{"formula": "Ba1 P10 Si7", "sg": "P1, no. 1", "case": "positive charge carriers (holes)", "xc": "HSE06 + SOC", "absolute Seebeck coefficient S(T = 600 K) at doping level N = 1e+18 cm⁻³ [μV K⁻¹]": 666, "absolute Seebeck coefficient S(T = 600 K) at doping level N = 1e+19 cm⁻³ [μV K⁻¹]": 468, "absolute Seebeck coefficient S(T = 600 K) at doping level N = 1e+20 cm⁻³ [μV K⁻¹]": 272, "absolute Seebeck coefficient S(T = 600 K) at doping level N = 1e+21 cm⁻³ [μV K⁻¹]": 84}
{"formula": "hafnium titanate (HfTiO4)", "sg": "P2/c, no. 13", "case": "positive charge carriers (holes)", "xc": "HSE06 + SOC", "absolute Seebeck coefficient S(T = 600 K) at doping level N = 1e+18 cm⁻³ [μV K⁻¹]": 790, "absolute Seebeck coefficient S(T = 600 K) at doping level N = 1e+19 cm⁻³ [μV K⁻¹]": 592, "absolute Seebeck coefficient S(T = 600 K) at doping level N = 1e+20 cm⁻³ [μV K⁻¹]": 396, "absolute Seebeck coefficient S(T = 600 K) at doping level N = 1e+21 cm⁻³ [μV K⁻¹]": 218}
{"formula": "S3 Se1 Zn4", "sg": "R3m, no. 160", "case": "positive charge carriers (holes)", "xc": "r²SCAN + SOC", "absolute Seebeck coefficient S(T = 600 K) at doping level N = 1e+18 cm⁻³ [μV K⁻¹]": 542, "absolute Seebeck coefficient S(T = 600 K) at doping level N = 1e+19 cm⁻³ [μV K⁻¹]": 346, "absolute Seebeck coefficient S(T = 600 K) at doping level N = 1e+20 cm⁻³ [μV K⁻¹]": 166, "absolute Seebeck coefficient S(T = 600 K) at doping level N = 1e+21 cm⁻³ [μV K⁻¹]": 62}
{"formula": "Au1 Sr1 Te3 Y1", "sg": "P21/m, no. 11", "case": "free carriers (electrons)", "xc": "HSE06 + SOC", "absolute Seebeck coefficient S(T = 600 K) at doping level N = 1e+18 cm⁻³ [μV K⁻¹]": -478, "absolute Seebeck coefficient S(T = 600 K) at doping level N = 1e+19 cm⁻³ [μV K⁻¹]": -284, "absolute Seebeck coefficient S(T = 600 K) at doping level N = 1e+20 cm⁻³ [μV K⁻¹]": -118}
{"formula": "Bi1 In1 S2 Se1", "sg": "P21/m, no. 11", "case": "free carriers (electrons)", "xc": "HSE06 + SOC", "absolute Seebeck coefficient S(T = 600 K) at doping level N = 1e+18 cm⁻³ [μV K⁻¹]": -506, "absolute Seebeck coefficient S(T = 600 K) at doping level N = 1e+19 cm⁻³ [μV K⁻¹]": -312, "absolute Seebeck coefficient S(T = 600 K) at doping level N = 1e+20 cm⁻³ [μV K⁻¹]": -145, "absolute Seebeck coefficient S(T = 600 K) at doping level N = 1e+21 cm⁻³ [μV K⁻¹]": -30}
{"formula": "brookite (titanium dioxide)", "case": "free carriers (electrons)", "xc": "HSE06 + SOC", "absolute Seebeck coefficient S(T = 600 K) at doping level N = 1e+18 cm⁻³ [μV K⁻¹]": -656, "absolute Seebeck coefficient S(T = 600 K) at doping level N = 1e+19 cm⁻³ [μV K⁻¹]": -458, "absolute Seebeck coefficient S(T = 600 K) at doping level N = 1e+20 cm⁻³ [μV K⁻¹]": -263, "absolute Seebeck coefficient S(T = 600 K) at doping level N = 1e+21 cm⁻³ [μV K⁻¹]": -91}
{"formula": "Cd1 S1 Se1 Zn1", "sg": "P3m1, no. 156", "case": "free carriers (electrons)", "xc": "r²SCAN + SOC", "absolute Seebeck coefficient S(T = 600 K) at doping level N = 1e+18 cm⁻³ [μV K⁻¹]": -338, "absolute Seebeck coefficient S(T = 600 K) at doping level N = 1e+19 cm⁻³ [μV K⁻¹]": -157, "absolute Seebeck coefficient S(T = 600 K) at doping level N = 1e+20 cm⁻³ [μV K⁻¹]": -48}
{"formula": "C2H5KN3O4PS", "sg": "P-1, no. 2", "case": "free carriers (electrons)", "xc": "r²SCAN + SOC", "absolute Seebeck coefficient S(T = 600 K) at doping level N = 1e+18 cm⁻³ [μV K⁻¹]": -731, "absolute Seebeck coefficient S(T = 600 K) at doping level N = 1e+19 cm⁻³ [μV K⁻¹]": -532, "absolute Seebeck coefficient S(T = 600 K) at doping level N = 1e+20 cm⁻³ [μV K⁻¹]": -333, "absolute Seebeck coefficient S(T = 600 K) at doping level N = 1e+21 cm⁻³ [μV K⁻¹]": -127}
{"formula": "α-gallium phosphate", "case": "positive charge carriers (holes)", "xc": "HSE06 + SOC", "remark": "The holes are so heavy that they may hop rather than move in bands, which the calculation assumes", "absolute Seebeck coefficient S(T = 600 K) at doping level N = 1e+18 cm⁻³ [μV K⁻¹]": 863, "absolute Seebeck coefficient S(T = 600 K) at doping level N = 1e+19 cm⁻³ [μV K⁻¹]": 665, "absolute Seebeck coefficient S(T = 600 K) at doping level N = 1e+20 cm⁻³ [μV K⁻¹]": 466, "absolute Seebeck coefficient S(T = 600 K) at doping level N = 1e+21 cm⁻³ [μV K⁻¹]": 266}
{"formula": "lanthanum oxyhydride (LaHO)", "sg": "P4/nmm, no. 129", "case": "free carriers (electrons)", "xc": "r²SCAN + SOC", "absolute Seebeck coefficient S(T = 600 K) at doping level N = 1e+18 cm⁻³ [μV K⁻¹]": -540, "absolute Seebeck coefficient S(T = 600 K) at doping level N = 1e+19 cm⁻³ [μV K⁻¹]": -344, "absolute Seebeck coefficient S(T = 600 K) at doping level N = 1e+20 cm⁻³ [μV K⁻¹]": -165, "absolute Seebeck coefficient S(T = 600 K) at doping level N = 1e+21 cm⁻³ [μV K⁻¹]": -81}
{"formula": "Au1 Li2 Tl1", "sg": "F-43m, no. 216", "case": "positive charge carriers (holes)", "xc": "r²SCAN + SOC", "remark": "The undoped crystal's own electrons and holes change the coefficient by 10 μV/K or more up to 10²¹ per cm³ at 300 K, up to 10²¹ at 600 K and up to 10²¹ at 900 K, and the second set's often at heavier doping and lower temperature too. Those values, of which some even have their sign reversed, hang on the overlap, and on giving electrons and holes the same relaxation time. r2SCAN can close a real gap. HSE06 gives these bands no gap", "absolute Seebeck coefficient S(T = 600 K) at doping level N = 1e+18 cm⁻³ [μV K⁻¹]": -1, "absolute Seebeck coefficient S(T = 600 K) at doping level N = 1e+19 cm⁻³ [μV K⁻¹]": -1, "absolute Seebeck coefficient S(T = 600 K) at doping level N = 1e+20 cm⁻³ [μV K⁻¹]": -1, "absolute Seebeck coefficient S(T = 600 K) at doping level N = 1e+21 cm⁻³ [μV K⁻¹]": -1}
{"formula": "Br5 K1 Pb2", "sg": "I4/mcm, no. 140", "case": "positive charge carriers (holes)", "xc": "r²SCAN + SOC", "absolute Seebeck coefficient S(T = 600 K) at doping level N = 1e+18 cm⁻³ [μV K⁻¹]": 771, "absolute Seebeck coefficient S(T = 600 K) at doping level N = 1e+19 cm⁻³ [μV K⁻¹]": 573, "absolute Seebeck coefficient S(T = 600 K) at doping level N = 1e+20 cm⁻³ [μV K⁻¹]": 374, "absolute Seebeck coefficient S(T = 600 K) at doping level N = 1e+21 cm⁻³ [μV K⁻¹]": 174}